{"compound": "ditantalum nitride", "space_group": "P3̄1m", "system": "H bound to the Ta vacancy, hydrogen with 3 Ta and 1 N in its coordination shell", "method": "DFT (r2SCAN)", "d_min(H-Ta) [Å]": 1.92, "d_min(H-N) [Å]": 2.31, "distance from H to the nearest ideal Ta lattice site (vacant) [Å]": 1.46}